r2SCAN molecular dynamics predicts that one impact of a neutral 50 eV Ar atom on dimerized Si0.5Ge0.5(100) (2×1) with one Cl adsorbed on every dimer atom (incident at 75° from the normal, on a line that passes 1.96 Å from Cl 2.0 Å above the top and 1.78 Å from Cl 1.9 Å above the top, slab at 0 K) (remark: the error in the total energy is over a tenth of the energy lost; one trajectory, not a mean) has a kinetic energy of the atoms that stay (at the run's end, after 551 fs) of 1.19 eV, a gain in potential energy (at the run's end, after 551 fs) of 1.05 eV and an energy carried off by the damping that stands for the surrounding solid (at the run's end, after 551 fs) of 1.32 eV.
r2SCAN molecular dynamics predicts that one impact of a neutral 15 eV Ar atom on bare (0001) surface of β-Si3N4 in a reconstructed form (impacting along the normal, with in-plane distances of 1.78 Å from N (0.8 Å below the surface top) and 0.46 Å from Si (1.9 Å below the surface top), at 0 K) (remark: one trajectory, not a mean) has a kinetic energy of the atoms that stay (at the run's end, after 203 fs) of 2.74 eV, a gain in potential energy (at the run's end, after 203 fs) of 2.24 eV and an energy carried off by the damping that stands for the surrounding solid (at the run's end, after 203 fs) of 5.97 eV.
r2SCAN molecular dynamics gives one impact of a neutral 50 eV Ar atom on p(2×1)-O/Mo(110) with O at 0.5 ML in 3-fold hollow sites (straight down the normal, aimed 0.72 Å off the O atom sitting 1.1 Å above the top and 0.97 Å off the Mo atom sitting 0.1 Å below the top, slab at 0 K) (remark: one trajectory, not a mean) a kinetic energy of the atoms that stay (at the run's end, after 427 fs) of 8.07 eV, a gain in potential energy (at the run's end, after 427 fs) of 8.03 eV and an energy carried off by the damping that stands for the surrounding solid (at the run's end, after 427 fs) of 26.98 eV.
r2SCAN molecular dynamics gives one impact of a neutral 25 eV Ar atom on Si(111):CH3 (1 ML, atop every top Si) (incident along the normal, on a line that passes 1.03 Å from H 2.3 Å above the top and 1.30 Å from H 2.3 Å above the top, slab at 0 K) (remark: one trajectory, not a mean) a kinetic energy of the atoms that stay (at the run's end, after 441 fs) of 5.21 eV, a gain in potential energy (at the run's end, after 441 fs) of 12.43 eV and an energy carried off by the damping that stands for the surrounding solid (at the run's end, after 441 fs) of 7.84 eV.
r2SCAN molecular dynamics gives one impact of a neutral 15 eV Ar atom on W(110) loaded with 14.2 F per nm², starting from the bare surface (at normal incidence, aiming point 0.1 Å from the highest-lying atom (F), impact line 0.08 Å from F 1.6 Å higher than the top and 1.37 Å from W at the top, slab temperature 0 K) (remark: one trajectory, not a mean) a kinetic energy of the atoms that stay (at the run's end, after 158 fs) of 4.24 eV, a gain in potential energy (at the run's end, after 158 fs) of 6.87 eV and an energy carried off by the damping that stands for the surrounding solid (at the run's end, after 158 fs) of 0.70 eV.
r2SCAN molecular dynamics predicts that one impact of a neutral 25 eV F atom on clean TiN(100) surface (normal incidence, impact parameter 1.08 Å to a topmost N and 1.12 Å to Ti at 0.2 Å below the top, T = 0 K) (remark: one trajectory, not a mean) has a kinetic energy of the atoms that stay (at the run's end, after 408 fs) of 8.61 eV, a gain in potential energy (at the run's end, after 408 fs) of 4.35 eV and an energy carried off by the damping that stands for the surrounding solid (at the run's end, after 408 fs) of 11.55 eV.
r2SCAN molecular dynamics predicts that one impact of a neutral 25 eV Ar atom on α-cristobalite SiO2(101) at a coverage of 4.9 F/nm² (straight down the normal, aimed 0.67 Å off the F atom sitting 0.9 Å above the top and 1.21 Å off the Si atom sitting 0.6 Å below the top, slab at 0 K) (remark: one trajectory, not a mean) has a kinetic energy of the atoms that stay (at the run's end, after 240 fs) of 7.33 eV, a gain in potential energy (at the run's end, after 240 fs) of 10.22 eV and an energy carried off by the damping that stands for the surrounding solid (at the run's end, after 240 fs) of 4.92 eV.